monoclinic Al7BN8 (Cm, No. 8), point defect In_Al, ordered alloy, Wyckoff position 4b, coordinated by 4 N at an average distance of 1.90 Å; HSE (remark: a charge may not be stable; the carriers may be the host's own; the host's gap may be too narrow); (0/-) charge transition level above the VBM: 4.69 eV; (0/-) charge transition level below the CBM: 0.37 eV; (-/2-) charge transition level above the VBM: 4.76 eV; (-/2-) charge transition level below the CBM: 0.29 eV
the gas-phase dissociation Sc(NH2)2 → Sc(NH2) + NH2; ωB97M-V//ωB97X-D3(BJ) (remark: not checked against measurements); D_0: 3.79 eV
MoO2(acac)2 adsorbed on Mo(110) precovered with 11.4 Si per nm², 1.75 nm² cell, acac: acetylacetonate; rev-vdW-DF2 (remark: this method missed its lab check on clean surfaces); adsorption energy (negative values indicate binding): -3.14 eV
gaseous GeF2Cl2, name: dichlorodifluorogermane; PBE0-D3(BJ)//ωB97X-D3(BJ); vertical ionization potential: 12.38 eV
Ru self-diffusion along the coincidence interface of Ru(0001) with TiN(001), coincidence-site match of 16:11 surface cells, θ = 4.3°, TiN strain 3.1%, -0.2%; RPBE (remark: the same calculation in r2SCAN missed its lab check; an idealized interface); Ru monovacancy formation energy: 0.44 eV; Ru self-interstitial formation energy: 3.47 eV
a-InGaZnO4 (6.9 OH/nm²), Cl atom (bonded to Ta, and to In of the surface) of intact adsorbed TaCl5, surface coverage 0.86 nm⁻²; r²SCAN on r²SCAN+rVV10 geometries (remark: one small patch, and a learned potential made the glass; the surface is metastable, as it has a lower form; at best metastable, as a reacted form is lower; a bond of the surface opens); Q_Bader of Cl (ground state): -0.62 e; Bader charge on Cl in the core-hole state, including the charge of the hole: 0.04 e; adsorbate's uptake of Bader electrons in response to core ionisation (overstates the charge transfer): 0.19
the gas-phase dissociation AlF(OH)⁻ → Al(OH) + F⁻; ωB97M-V//ωB97X-D3(BJ) (remark: not checked against measurements); ΔE_diss(0 K): 2.83 eV
amorphous SiO2 with 4.1 OH per nm², H2O adsorbed on a full inhibitor layer of 2,2,6,6-tetramethyl-3,5-heptanedione (enol) (bound by Hthd + OH* → C11H19O2* + H2O; 1.4 per nm²), 1.45 nm² cell; r²SCAN+rVV10 (remark: this method missed its lab check on layers' densities and losses; one patch of a glass that a learned potential made; the reference surface relaxed to a lower form; the slab has a lower form); E_ads of the molecule (negative = bound): -0.50 eV